r2SCAN+rVV10 gives NaC<sub>7</sub>Bi<sub>3</sub> [P6/m] a magnetization M of 0.00 Bohr magnetons per atom.